Crystal, Method, Remark, Result
reaction Ti(N(CH3)2)2(NH)Cl* → Ti(N(CH3)2)2(NH)* + Cl* on N/Ti-terminated TiN(100), rev-vdW-DF2, -, breaking Ti-Cl bond distance at the TS 3.99 Å; magnitude of the TS imaginary frequency with the slab atoms held fixed 73 cm^-1; net atomic Bader charges summed over the adsorbate in the transition state -1.02 e; E_ZPE(TS) − E_ZPE(IS) -0.04 eV
Ti(C5H5)Cl3(ad) + AlI2(ad) → Ti(C5H5)Cl2(ad) + AlClI2(ad) on γ-TiAl(110) (Al-terminated), rev-vdW-DF2, "the saddle is only one stage's, and another may be higher; DFT didn't follow the whole path; further bonds break past the saddle", breaking Ti-Cl bond distance at the TS 4.08 Å; d(Cl–Al) at the transition state for the incipient bond 2.18 Å; magnitude of the TS imaginary frequency with the slab atoms held fixed 18 cm^-1; net atomic Bader charges summed over the adsorbate in the transition state -1.68 e; E_ZPE(TS) − E_ZPE(IS) -0.01 eV